DFT results

With LDA, we obtain for Ag2SnSe3 in Fdd2 (remark: doubtful: it includes the strain energy of another functional's geometry) an E_f of -0.1 eV/atom.
With PBEsol, we obtain for CuPt-ordered In₂PAs an E_f of -0.2 eV/atom.
Calculations on the tin telluride Sn₄Te₅ in P3̄m1 with rev-vdW-DF2 yield an E_f of -0.3 eV/atom.
Calculations on Sr₄Zn₂SbP₃ in Cm with PBEsol yield an E_f of -0.9 eV/atom.
With PBEsol, we obtain for Au6In2BiSb3 in Pm an E_f of -0.1 eV/atom.
Calculations on Pt₂Ni₂Cu₃Ru intermetallic in I4mm with r²SCAN (remark: doubtful) yield an E_f of 0.1 eV/atom.
With TM, we obtain for the barium rhodium silicide BaRh₆Si₄ in P6̄m2 an E_f of -0.9 eV/atom.
With r2SCAN+rVV10, we obtain for Ni₂AgIn₂ intermetallic in P3̄m1 (remark: doubtful: it includes the strain energy of another functional's geometry) an E_f of 0.0 eV/atom.
With MACE-MPA-0 (machine-learned potential), we obtain for VCr₄Ir₅ intermetallic in P4/mmm an E_f of -0.2 eV/atom.
Calculations on the hafnium nickel platinum silicide Hf₄NiPtSi₆ in Fmm2 with PET-OMat-S (machine-learned potential) yield an E_f of -0.7 eV/atom.
With PET-MAD-S 1.6 (machine-learned potential), we obtain for Cs3RbF8 in Immm an E_f of -1.9 eV/atom.
Calculations on Hf₂Ti₂Te₃S₃Se₂ in P1 with rev-vdW-DF2 yield an E_f of -1.2 eV/atom.
With PBEsol, we obtain for Ti8TaWCo6 in I4/mmm an E_f of -0.3 eV/atom.
Calculations on Co₄ZnAl₅ intermetallic in P4/mmm with MACE-MPA-0 (machine-learned potential) yield an E_f of -0.5 eV/atom.
With AM05, we obtain for MgY₂Au intermetallic in P4/mmm (remark: doubtful: it includes the strain energy of another functional's geometry) an E_f of -0.5 eV/atom.
With MACE-MPA-0 (machine-learned potential), we obtain for Sn₄SeS₄ in I4/m an E_f of -0.4 eV/atom.